- Pd$_{14}$MnSb (space group P4/mmm): r2SCAN meta-GGA volume per atom 15 Å3/atom
- C$_{34}$H$_{22}$F$_4$ (space group P-1): r2SCAN+rVV10 volume per atom 10 Å3/atom
- SnCo$_5$Sc$_2$B$_2$ (space group P4/mbm): r2SCAN meta-GGA volume per atom 12 Å3/atom
- Ru$_3$Hf$_3$SiP$_2$ (space group P-62m): r2SCAN meta-GGA volume per atom 15 Å3/atom